Computed values

bare (10-10) surface of GaN, etch step (*N)2(*NH)GaCl → the surface without it + GaCl(g) (GaCl leaving; once the site has reacted with 1 HCl), computational cell spanning 0.99 nm² in the surface plane; r²SCAN+rVV10 (remark: it's only for a move to another site; the saddle covers only part of the step; the saddle may be that of another motion); Δμ_⊥ per cell (initial surface → TS, outward positive): 0.30 e Å
hydrogen-passivated Si0.5Ge0.5(100)-2×1 surface with a single H bonded to every dimer atom, etch step (*Si)2SiH2 + H(g) → (*Si)SiH3 + *Si• (H• breaking the Si-Si back bond; once the site has reacted with 1 H2), at a site with one Si that starts bonded to H at 1.49, H at 1.49, Si at 2.35 and Si at 2.35 Å, whose 2.35 Å bond breaks, 1.22 nm² cell; r²SCAN+rVV10 (remark: one random arrangement of the alloy); outward supercell dipole with surface-bound products minus that of the starting surface: -0.03 e Å